Simulation summary

| compound | symmetry | theory | result |
|---|---|---|---|
| Sr3Sn5S12 | Ia-3d, No. 230 | r2SCAN+rVV10 | dNN(Sn–S) 2.42 Å; dNN(Sr–S) 3.08 Å |
| Ba2FeWO6 | Immm | r2SCAN+U | dNN(W–O) 1.93 Å; dNN(Fe–O) 2.13 Å; dNN(Ba–O) 2.86 Å |
| EuOI | P4/nmm | r2SCAN+rVV10 | dNN(Eu–O) 2.30 Å; dNN(Eu–I) 3.41 Å |
| trigonal V6C5 | - | DFT-r2SCAN | dNN(V–C) 1.91 Å |
| C12H12Eu2O16 | P-1 | r2SCAN+rVV10 | dNN(H–O) 0.97 Å; dNN(H–C) 1.08 Å; dNN(C–O) 1.25 Å; minimum C–C interatomic distance 1.39 Å; dNN(Eu–O) 2.37 Å |
| CuTeSeCl | P2_1/c, No. 14 | r2SCAN+rVV10 | dNN(Cu–Cl) 2.31 Å; dNN(Cu–Se) 2.39 Å; dNN(Cu–Te) 2.50 Å |
| CuIn3As2Se2 | P-4m2, No. 115 | r2SCAN+rVV10 | dNN(Cu–Se) 2.43 Å; dNN(In–As) 2.61 Å |
| HfTeS | Aem2, No. 39 | r2SCAN+rVV10 | dNN(Hf–S) 2.54 Å; dNN(Hf–Te) 2.88 Å |